Calculations on the (101) surface of Au2Sn [I4/mmm] (6.8 Å thick layer) with DFT (LDA) yield a density of states within about 0.2 eV of the Fermi level of 0.362 states/eV per atom.
With r2SCAN+SOC, we obtain for the (100) surface of La4Pd2Ag5 [P2/m] (7.4 Å thick layer) a work function of 3.71 eV.
Calculations on the (010) surface of InSn3Bi [P21/m] (6.0 Å thick layer) with DFT-HSE06 yield a work function of 3.92 eV.
In the lab, Si (Cmcm) shows a band gap of 1.3 eV (Si24, orthorhombic, direct, approximate value). Calculations on open-framework Si (Si24) [Cmcm] with DFT-HSE06 yield a calculated widest gap near the Fermi level of 1.025 eV and a calculated gap between filled and empty levels of 1.025 eV.
Calculations on a sheet of WSSe [Pmma] (1 layer) with rVV10 yield a hole mass (harmonic mean over directions) of 0.449 m_e.
With DFT-r2SCAN, we obtain for La2FeMoCu2Al10 [C2] (remark: doubtful) a net magnetic moment of 0.12 μB per atom.
Calculations on the (11-20) surface of CoAs2O6 [P-31m] (4.8 Å thick layer) with DFT-HSE06 (remark: not the ground state) yield a surface energy of 1.13 J/m².
With MACE-MPA-0+D3(BJ) (machine-learned potential), we obtain for Mg2Cd3S2Se3 [Cm] a bulk modulus of 50 GPa.
Calculations on the (110) surface of CaInAs [P4/nmm] (11.7 Å thick layer) with DFT-PBEsol yield a work function of 4.25 eV.
With DFT-r2SCAN, we obtain for the (100) surface of BaCu8P4 [P-1] (15.1 Å film) a density of states within about 0.2 eV of the Fermi level of 0.317 states/eV per atom.
Calculations on Co4PdNi [Amm2] with DFT-PBEsol yield a bulk modulus of 230 GPa.
Calculations on the (001) surface of V2Rh3 [Immm] (6.9 Å thick layer) with DFT-r2SCAN yield a surface energy of 2.31 J/m².
Calculations on the (11-20) surface of Zr2Ni3CuGa2 [P3m1] (8.2 Å thick layer) with DFT-PBEsol yield a density of states within about 0.2 eV of the Fermi level of 0.728 states/eV per atom.
Calculations on KGaSe2 [C2/c] with DFT-r2SCAN (remark: doubtful) yield a mean electron effective mass of 0.97 electron masses.
With DFT (LDA), we obtain for arsenic on the sulfur site (AsS) (next to 4 Zn) in Mg3Zn4S2Se5 [R3m] (sublattice concentration 1/6) a net spin moment of the cell of 1 μB and a largest spin moment on one atom of 0.432 μB.
Calculations on beta-OsP4 [P-1] with MACE-MPA-0 (machine-learned potential) yield a formation energy of -0.40 eV per atom.
With DFT-r2SCAN, we obtain for sulfur on the oxygen site (SO) (next to 3 Lu) in La2LuScO6 [P-6m2] (sublattice concentration 1/24) a substitution energy of 3.24 eV.
With DFT-PBEsol, we obtain for arsenic on the silicon site (AsSi) (next to 5 Ni, 2 Pd and 2 Pt) in PtPd2Ni5Si4 [Pm] (sublattice concentration 1/8) a substitution energy of 1.19 eV.
With PET-OMat-S (machine-learned potential), we obtain for a neutral Al vacancy (3-fold site) in LuAl3C3 [P63/mmc] (56-atom cell, from the pure elements) a formation energy of 4.85 eV.
With DFT-r2SCAN, we obtain for the (100) surface of La3Ir [Pnma] (7.3 Å thick layer) a work function of 2.82 eV.
Calculations on the (001) surface of CoNiInSb [P21] (15.3 Å thick layer) with DFT-r2SCAN yield a density of states within about 0.2 eV of the Fermi level of 0.586 states/eV per atom.
Calculations on the (010) surface of VRh5 [Cmmm] (22.5 Å thick layer) with DFT-r2SCAN yield a mean distance to the nearest neighbour of 2.605 Å, a distance between the film's outermost nuclei of 20.48 Å and a shortest distance between two atoms of 2.533 Å.
With DFT-HSE06, we obtain for N substituting for C in Ta3ZnC2 [P63/mmc] (1 in 16) a substitution energy of -0.42 eV.
With DD-r2SCANH, we obtain for antimony on the selenium site (SbSe) in ordered Mg0.75Cd0.25Se [P-43m] (sublattice concentration 1/16) a calculated gap between filled and empty levels of 1.579 eV, a net spin moment of the cell of 1 μB and a largest spin moment on one atom of 0.427 μB.